[r2SCAN] Cl_O in amorphous In-Ga-Zn-O (In:Ga:Zn = 5:1:3), O site with Zn–O = 1.99 Å and In–O = 2.05, 2.09 Å before defect formation, EF = E_CBM, chemical potentials from ½Cl2 and ½O2 (remark: a learned potential made the glass; not checked against measurements; one site in one model; includes a lasting rearrangement of the glass): formation energy at charge +1 = 0.47 eV
[HSE06] zinc blende ZnS, tungsten atom occupying a zinc lattice site (WZn): zero-phonon line energy E_ZPL for capture of an electron by the defect with charge +2 = 1.86 eV, Franck–Condon shift for electron capture at charge +2 = 0.28 eV, avg. phonon energy (e⁻ capture at q = +2) = 31 meV, lower limit on the Huang–Rhys factor for electron capture by a center of charge +2 = 9.2, classical CC-diagram barrier to nonradiative electron trapping by a defect of charge +2 = 2.23 eV, peak photon energy emitted if electron capture by the +2 charge state is radiative = 1.58 eV
[PBE0-D3(BJ)/SMD//B3LYP-D4] aqueous cleavage of the Si-O bond of Si(OH)3-OC(O)CH3 (a cluster model of deposited SiO2) by F⁻, 1 M etchant, 3 more waters treated explicitly, associative channel (remark: this method missed its lab check; the change with temperature is unreliable): log₁₀(k_TST/s⁻¹) per bond (80 °C, [etchant] = 1 M) = 6.4
[DD-r²SCAN] bixbyite diindium trioxide, tellurium atom occupying an oxygen lattice site (TeO), spin magnetic moments of 0 and 1 μB in charge states +6 and +5, respectively, metastable in charge state +6 (remark: it has rearranged away from the named sites; a lower state was found; one charge is never the lowest (negative U); an unsure charge correction; one vibration describes it poorly; the host also self-traps holes; from an extrapolated curve; such barriers missed their lab check, and real ones can be far lower): Eb (Marcus), hole capture, q = +5 = 0.01 eV